{"compound": "rock-salt magnesia", "system": "Cr(Mg) defect, sublattice concentration 1/27", "method": "r2SCAN+rVV10", "energy of substitution [eV]": 3.08}
{"compound": "rhombohedral barium bismuthate", "system": "Zn(Bi) defect (site 2 of 2), sublattice concentration 1/6", "method": "r2SCAN", "energy of substitution [eV]": -0.09}
{"compound": "MnGa₂S₃Te", "space_group": "#1", "system": "Zn(Ga) defect (site 1 of 2), sublattice concentration 1/10", "method": "MACE-MPA-0+D3(BJ) (machine-learned potential)", "energy of substitution [eV]": 0.23}
{"compound": "Nb2C", "space_group": "P-3m1", "system": "Au substituting for Nb, 1 in 18", "method": "optB88-vdW", "remark": "doubtful: it includes the strain energy of another functional's geometry", "energy of substitution [eV]": 2.13}
{"compound": "HfRh₂Ga", "space_group": "#123", "system": "Au(Rh) defect, sublattice concentration 1/16", "method": "r2SCAN+SOC", "remark": "doubtful: it includes the strain energy of another functional's geometry", "energy of substitution [eV]": 1.93}
{"compound": "elpasolite Cs₂NaYbCl₆", "system": "Sr(Na) defect, sublattice concentration 1/4", "method": "rev-vdW-DF2", "energy of substitution [eV]": 1.00}
{"compound": "stannite copper cobalt tin selenide", "system": "Zn(Cu) defect, sublattice concentration 1/8", "method": "r2SCAN", "energy of substitution [eV]": -0.48}
{"compound": "ZnAl₂Te₄ (zinc aluminum telluride)", "space_group": "#111", "system": "Ni(Al) defect, sublattice concentration 1/8", "method": "r2SCAN+rVV10", "remark": "doubtful: it includes the strain energy of another functional's geometry", "energy of substitution [eV]": 2.16}
{"compound": "3R-cuprous aluminate", "system": "Ga(Al) defect, sublattice concentration 1/7", "method": "r2SCAN+D3(BJ)-ATM", "remark": "doubtful: it includes the strain energy of another functional's geometry", "energy of substitution [eV]": 3.22}
{"compound": "CoCu₃Al₄", "space_group": "#123", "system": "Zn(Al) defect (next to 6 Al and 8 Cu), sublattice concentration 1/16", "method": "PET-OMat-S (machine-learned potential)", "energy of substitution [eV]": -0.01}
{"compound": "In3SeF7", "system": "Cl substituting for F (site 1 of 3) in a sheet, 1 in 21", "method": "HSE06", "energy of substitution [eV]": 1.47}
{"compound": "α-germanium(IV) nitride", "system": "Rh(Ge) defect (site 2 of 2), sublattice concentration 1/12", "method": "r2SCAN", "energy of substitution [eV]": 4.31}
{"compound": "TaMoN", "space_group": "#129", "system": "Mg(Mo) defect, sublattice concentration 1/8", "method": "r2SCAN+SOC", "energy of substitution [eV]": 1.75}
{"compound": "MgTi₂O₄", "space_group": "#160", "system": "S(O) defect (site 4 of 4), sublattice concentration 1/16", "method": "HSE06", "remark": "doubtful: the cells may differ in a second way, such as a distortion that only some of them made, so their differences needn't come from the stated change", "energy of substitution [eV]": 3.42}
{"compound": "gamma-trititanium pentoxide", "system": "S(O) defect (site 1 of 3), sublattice concentration 1/20", "method": "PBEsol", "energy of substitution [eV]": 4.06}
{"compound": "Cu2HgSiSe2Te2", "space_group": "C2", "system": "Cl substituting for Se, 1 in 8", "method": "r2SCAN", "remark": "doubtful", "energy of substitution [eV]": 0.37}
{"compound": "Au₄AgCu₂Sn₅", "space_group": "#156", "system": "Zn(Au) defect (site 2 of 4), sublattice concentration 1/12", "method": "r2SCAN+SOC", "remark": "doubtful: it includes the strain energy of another functional's geometry", "energy of substitution [eV]": 0.45}
{"compound": "Ti4TaGe3", "space_group": "C2/c", "system": "As substituting for Ge (next to 2 Ge and 8 Ti), 1 in 12", "method": "PET-OMAD-S (machine-learned potential)", "energy of substitution [eV]": -0.36}
{"compound": "KNbO3", "space_group": "Pm", "system": "Hf substituting for K, 1 in 6", "method": "LDA", "remark": "doubtful: it includes the strain energy of another functional's geometry", "energy of substitution [eV]": -0.45}
{"compound": "cubic perovskite STO", "system": "Br(O) defect, sublattice concentration 1/24", "method": "SevenNet-l3i5+D3(BJ) (machine-learned potential)", "energy of substitution [eV]": 5.33}
{"compound": "ordered Ga₁.₅Al₁.₅NP₂", "space_group": "#6", "system": "Ge(Ga) defect (next to 3 N), sublattice concentration 1/6", "method": "revTPSS", "remark": "doubtful: it includes the strain energy of another functional's geometry", "energy of substitution [eV]": 1.46}
{"compound": "Ga₃Al₂B₃P₈", "space_group": "#16", "system": "Ge(Ga) defect (site 2 of 2), sublattice concentration 1/6", "method": "MACE-MPA-0+D3(BJ) (machine-learned potential)", "energy of substitution [eV]": 0.55}
{"compound": "InGaAlAs₃", "space_group": "#5", "system": "Bi(As) defect (next to 1 Al, 1 Ga and 2 In), sublattice concentration 1/18", "method": "r2SCAN+rVV10", "remark": "doubtful: it includes the strain energy of another functional's geometry", "energy of substitution [eV]": 1.35}
{"compound": "MgPt₃O₆", "space_group": "#65", "system": "Sc(Mg) defect, sublattice concentration 1/4", "method": "mBEEF", "remark": "doubtful: it includes the strain energy of another functional's geometry", "energy of substitution [eV]": -1.72}
{"compound": "BiAsSe", "space_group": "#62", "system": "Te(As) defect, sublattice concentration 1/8", "method": "r2SCAN", "energy of substitution [eV]": 0.17}
{"compound": "rock-salt lead(II) telluride", "system": "Ti(Pb) defect, sublattice concentration 1/16", "method": "r2SCAN", "remark": "doubtful: the run may have ended in a false, metastable or unconverged electronic or spin state", "energy of substitution [eV]": 0.58}
{"compound": "CoPtNi₃Al₅", "space_group": "#99", "system": "Hg(Al) defect (site 5 of 5), sublattice concentration 1/20", "method": "r2SCAN", "energy of substitution [eV]": 2.29}
{"compound": "SnGe4", "space_group": "I41/a", "system": "Ga substituting for Sn, 1 in 6", "method": "rev-vdW-DF2", "remark": "doubtful: it includes the strain energy of another functional's geometry", "energy of substitution [eV]": -0.03}
{"compound": "Zr2InAl", "space_group": "P4/mmm", "system": "Cd substituting for Al, 1 in 8", "method": "PET-MAD-S 1.6 (machine-learned potential)", "energy of substitution [eV]": 0.93}
{"compound": "Ti3Se4", "space_group": "P63/m", "system": "Y substituting for Ti, 1 in 12", "method": "HSE06", "remark": "doubtful: it includes the strain energy of another functional's geometry", "energy of substitution [eV]": -0.63}
{"compound": "CuAl2Se4", "space_group": "P-42m", "system": "P substituting for Se, 1 in 16", "method": "r2SCAN", "remark": "doubtful: a reported test of magnetic order or of stability may not show what is said of it", "energy of substitution [eV]": 1.36}
{"compound": "rock-salt yttrium mononitride", "system": "As(N) defect, sublattice concentration 1/27", "method": "r2SCAN+D3(BJ)", "energy of substitution [eV]": 3.21}